YLuTa2O8 (space group C2), neutral Lu-on-Ta antisite (site 1 of 2), 24-atom cell, from the pure elements by SevenNet-0 (machine-learned potential) => formation energy E_f 3.52 eV
TiSi2 (space group C2/c), As substituting for Si (12-fold site), 1 in 20 by DFT-PBEsol => electronic density of states near the Fermi level (within about 0.4 eV) 0.318 states/eV per atom